DFT results

the gas-phase abstraction Pt(CH3)2(cod) + O → Pt(cyclo[CH2CH2CHCHCH2CHCHCH])(CH3)2 + OH (cod: 1,5-cyclooctadiene) was studied in ωB97X-D3(BJ), where its Hirshfeld atomic charge of platinum in product 1 equals 0.35 e, its new O–H bond length in the second product equals 0.98 angstrom, its Mayer bond index for the O-H bond formed in the second product equals 0.99 and its Hirshfeld (stockholder) charge on the second product's O atom equals -0.17 e.